Calculated properties

formula	space group	system	method	remark	formation enthalpy [eV]
tetragonal HfIn₂	P4/mmm, tetragonal	neutral C interstitial (Cᵢ), hafnium-rich, 24 atoms/cell	MACE-MPA-0 (machine-learned potential)	-	0.02
tetragonal Sr₂Pd₄GeAs₃	P-4m2, tetragonal	neutral vacancy on the Sr sublattice (VSr), 30-atom host supercell, chemical potentials taken from the elemental phases	DFT (r2SCAN)	-	3.98
tetragonal MgRh₄Zn₂Ge	P4/mmm, tetragonal	neutral Zn-on-Rh antisite (ZnRh), 32-atom host supercell, chemical potentials taken from the elemental phases	r2SCAN+D3(BJ)	-	0.91
rhombohedral Mg₂Cd₄HgSe₇	R3m, rhombohedral	neutral vacancy on the Mg sublattice (VMg) (site 2 of 2), 42-atom host supercell, chemical potentials taken from the elemental phases	MACE-MPA-0 (machine-learned potential)	-	3.60
cubic AlF₃	Pm-3m, cubic	neutral He interstitial (Heᵢ), aluminum-rich, 64 atoms/cell	TM	doubtful: it includes the strain energy of another functional's geometry	0.01
orthorhombic Mg₂ZnO₃	Cmmm, orthorhombic	neutral vacancy on the Mg sublattice (VMg) (site 3 of 3), 48-atom host supercell, chemical potentials taken from the elemental phases	SOGGA	doubtful: it includes the strain energy of another functional's geometry	7.24
Sc4CdZnO8	F-43m	neutral Cd-on-Sc antisite, 28-atom cell, from the pure elements	hybrid DFT (HSE06)	doubtful: it includes the strain energy of another functional's geometry	9.05
rhombohedral Sr₃Bi₂	R-3c, rhombohedral	neutral H interstitial (Hᵢ), bismuth-rich, 30 atoms/cell	r2SCAN+rVV10	doubtful: it includes the strain energy of another functional's geometry	0.76
cubic GdCu₄In	F-43m, cubic	neutral vacancy on the Gd sublattice (VGd), 24-atom host supercell, chemical potentials taken from the elemental phases	BEEF-vdW	-	2.44
BaGeOsO6	P312	neutral Cu interstitial, 27-atom cell, from the pure elements	r2SCAN+D3(BJ)	doubtful	0.39
cubic Sc₂PdAg	Fm-3m, cubic	neutral vacancy on the Ag sublattice (VAg), 32-atom host supercell, chemical potentials taken from the elemental phases	PET-MAD-S 1.6 (machine-learned potential)	-	1.03
TiRhCuSn	F-43m	neutral Cu vacancy, 32-atom cell, from the pure elements	hybrid DFT (HSE06)	doubtful: it includes the strain energy of another functional's geometry	0.00